DFT results

We ran r2SCAN on HSE06 geometries on B on Si's site next to a vacancy of Si in diamond cubic Si (Fd-3m) (charge 0, spin 1/2, about Cs symmetry, nucleus: Si with 4 Si at 2.34 to 2.38 Å, 5.94 Å from the atom with the most spin, mean of 2 alike) (remark: the isotropic part lacks core polarization) and found that its ²⁹Si Fermi contact term is -21.6 MHz and its b(²⁹Si) (A∥ = a + 2b) is -3.46 MHz.
When a vacant C site neighboring substitutional N on the C site in 4H-SiC (P6_3mc, #186) (4H polytype, charge 0, spin 1/2, on the hexagonal site of C and the quasi-cubic site of C, about Cs symmetry, nucleus: Si with 4 C at 1.87 to 1.90 Å, 3.06 Å from the atom with the most spin, mean of 2 alike) is calculated with DD-PBE0 on HSE06 geometries (remark: rough, as it's sensitive to the k-mesh; the isotropic part lacks core polarization), the ²⁹Si Fermi contact term is -5.56 MHz and the b(²⁹Si) (A∥ = a + 2b) is -2.49 MHz.